First-principles data

Q: What does HSE06 on r2SCAN geometries give for an In atom (bonded to 6 O; 2.74 Å from the defect) at interstitial H (charge -1; as a hydroxyl; nearest metals Zn at 2.3 Å, In at 2.5 Å, In at 2.6 Å, In at 2.7 Å and In at 2.9 Å) in amorphous InGaZnO4 generated with a cooling rate of 270 K/ps (remark: such values missed their lab check, which had only other elements; a learned potential made the glass; metals trap two of the electrons, and in HSE06 such forms are almost never as stable as charge +1)?
A: The ¹¹⁵In C_Q is -307 MHz.